Calculated properties

crystal & space group & case & functional & remark & result \\
\hline
Cs2IBr3F2 & I4mm & - & PBEsol+D3(BJ) & doubtful: it includes the strain energy of another functional's geometry & energy of mixing from CsI2F and CsBr2F in the P4/mmm structure -17.31 meV/atom \\
intermetallic Hf3Fe2In & P4/mmm & (110) slab, 12.9 Å film & HSE06 & - & density of states within about 0.2 eV of the Fermi level 0.556 states/eV per atom \\
tantalum arsenide (TaAs2) & I4/mmm & (001) slab, 8.5 Å film & optB88-vdW & - & density of states within about 0.2 eV of the Fermi level 0.524 states/eV per atom \\
BaRuP & P4/nmm & (101) surface, 3.7 Å film & r2SCAN+SOC & - & density of states within about 0.2 eV of the Fermi level 1.031 states/eV per atom \\
intermetallic Mg2ZrPt3 & P-3m1 & neutral Mg vacancy (site 1 of 3), 36-atom cell & r2SCAN & - & density of states within about 0.4 eV of the Fermi level 0.476 states/eV per atom \\
intermetallic SrCaPtAl & R3m & (11-20) slab, 12.9 Å film & HSE06 & doubtful: it includes the strain energy of another functional's geometry & surface energy 0.73 J/m² \\
MnPtS2O8 & C2/m & - & HSE06 & doubtful & mean electron effective mass 3.28 electron masses \\
intermetallic CuSn4 & P4/nbm & (100) slab, 6.3 Å film & r2SCAN & - & mean distance to the nearest neighbour 2.763 Å; distance between the film's outermost nuclei 4.032 Å; shortest distance between two atoms 2.684 Å \\
LaPd4Sn6 & - & (001) film, about 10 Å thick (on the ordered crystal's own axes), with Pb for the outermost Sn & HSE06 & - & calculated band gap 0.00 eV \\
intermetallic Ni2InSnBi2 & P4_2/mcm & - & PET-OMat-S (machine-learned potential) & - & shear modulus (Hill average) 17.50 GPa; Young's modulus (Hill average) 48.55 GPa; elastic constant C11 124.9 GPa; elastic constant C12 43.09 GPa; elastic constant C13 45.31 GPa; elastic constant C33 130.1 GPa \\
InAl2P3 & Cc & (010) surface, 17.8 Å film & PBEsol & - & ionization potential 5.54 eV \\
K2B2Se7 & P-1 & neutral Se vacancy (site 3 of 4), 44-atom cell, from the pure elements & r2SCAN & - & formation energy 0.72 eV \\
zirconium nitride (Zr6N) & C2/m & As substituting for N, 1 in 4 & r2SCAN+SOC & - & density of states within about 0.4 eV of the Fermi level 0.861 states/eV per atom \\
In2Ga4P5As & P3m1 & Pb substituting for Ga (site 2 of 4), 1 in 16 & PBEsol & - & substitution energy 1.81 eV \\
yttrium silicide (YSi3) & I4/mmm & Ca substituting for Y (17-fold site), 1 in 8 & HSE06 & doubtful & substitution energy 0.84 eV \\
ordered Hg0.25Zn0.75Se & P3m1 & neutral Zn vacancy (site 2 of 3), 32-atom cell & r2SCAN & - & mean outward shift of the defect site's first shell of neighbours -0.080 Å; largest shift of a host atom 0.132 Å \\